crystal & space group & method & density of electronic states at ε$_{F}$ [per eV per atom] \\
\hline
RhNiCa$_{2}$Sb$_{2}$ & Ibam, No. 72 & r2SCAN & 0.56 \\
GaIn$_{2}$La$_{2}$ & C2/m, No. 12 & r2SCAN & 0.61 \\
Ag$_{2}$BaTeSe$_{4}$ & I222, No. 23 & r²SCAN+rVV10 & 0.015 \\
In$_{5}$PdY & P4/mmm, No. 123 & r2SCAN & 0.40 \\
Pd$_{4}$LaSr$_{2}$Ge$_{4}$ & Immm, No. 71 & r2SCAN & 0.47 \\
La2Ni7 & P63/mmc & r2SCAN & 0.68 \\
RhCr$_{4}$Ta$_{5}$ & P4/mmm, No. 123 & r2SCAN & 0.58 \\
Al$_{5}$AgLa$_{2}$ & Cmcm, No. 63 & r2SCAN & 0.55 \\
Ir$_{2}$Rh$_{4}$Zr$_{2}$B & I4/mmm, No. 139 & r2SCAN & 0.55 \\
Mg2TiIr2 & Cmmm & r2SCAN & 0.31 \\
TaTe3 & P21/m & r²SCAN+rVV10 & 0.19 \\
Sn$_{3}$Sb$_{8}$ & R$\bar{3}$m, No. 166 & r²SCAN+rVV10 & 0.20 \\